With scalar-relativistic MP2, we obtain for an isolated pair of neutral K and Ag atoms (lowest electronic state found, relative to the separate atoms) (remark: not checked against measurements) an energy relative to the separated atoms at R = 0.3 Å of 6244.5 eV, an energy relative to the separated atoms at R = 0.35 Å of 4238.7 eV, an energy relative to the separated atoms at R = 0.4 Å of 2961.5 eV, an energy relative to the separated atoms at R = 0.45 Å of 2140.8 eV, an energy relative to the separated atoms at R = 0.5 Å of 1588.6 eV and an energy relative to the separated atoms at R = 0.6 Å of 928.1 eV.
With scalar-relativistic r2SCAN, we obtain for an isolated neutral F–Ar atom pair (lowest state found, referenced to the free atoms) (remark: not checked against measurements) an energy relative to the separated atoms at R = 1.4 Å of 5.884 eV, an energy relative to the separated atoms at R = 1.5 Å of 3.869 eV, an energy relative to the separated atoms at R = 1.6 Å of 2.455 eV, an energy relative to the separated atoms at R = 1.8 Å of 0.853 eV, an energy relative to the separated atoms at R = 2 Å of 0.192 eV and an energy relative to the separated atoms at R = 2.2 Å of -0.039 eV.
Calculations on an isolated pair of neutral Ca and Pd atoms (lowest electronic state found, relative to the separate atoms) with scalar-relativistic ωB97M-V (remark: not checked against measurements) yield an energy relative to the separated atoms at R = 2 Å of -0.687 eV.
With scalar-relativistic LDA, we obtain for an isolated neutral Ne–Rh atom pair (lowest state found, referenced to the free atoms) (remark: not checked against measurements) an energy relative to the separated atoms at R = 0.2 Å of 8418.0 eV, an energy relative to the separated atoms at R = 0.25 Å of 5188.3 eV, an energy relative to the separated atoms at R = 0.3 Å of 3375.6 eV, an energy relative to the separated atoms at R = 0.35 Å of 2313.0 eV, an energy relative to the separated atoms at R = 0.4 Å of 1654.4 eV and an energy relative to the separated atoms at R = 0.45 Å of 1211.2 eV.